[B3LYP-D4/C-PCM with no outer waters] [Rh(NH2OH)(H2O)5]3+ (solvent: water), octahedral, singlet, ligand bound by 1 amine N, protonated at O on N; ligand, in any protonation state: hydroxylamine: bond length from Rh to the ligand's amine N = 2.021 Å, shortest bond length from Rh to water = 2.043 Å, longest bond length from Rh to water = 2.088 Å